Task: estimate the transition-state theory on rev-vdW-DF2//r2SCAN+rVV10 result for the reaction O-[C3H9Si]* + Ru(acac)3 → O-Ru(acac)2* + [C3H9Si]acac (Ru(acac)3 = tris(acetylacetonato)ruthenium) at a full inhibitor layer of (dimethylamino)trimethylsilane (bound by SiMe3(NMe2) + H* → SiC3H9* + C2H7N; 0.7 per nm²) on methylated amorphous SiO2 with 2.8 Si-CH3/nm² and 1.4 OH/nm² (model of SiOCH) (1.45 nm² periodic slab, gas held at 10 Pa) (remark: not checked against measurements; a higher saddle may lie on the way; crowded by its periodic images; from a constrained structure, not a true saddle; one patch of a glass that a learned potential made; the slab may have a lower form; with estimated vibrations).
Answer: log10 of the net rate per site in s⁻¹, ignoring competing reactions (150 °C) -27.8, log10 of the net rate per site in s⁻¹, ignoring competing reactions (250 °C) -23.5 and log10 of the net rate per site in s⁻¹, ignoring competing reactions (350 °C) -20.5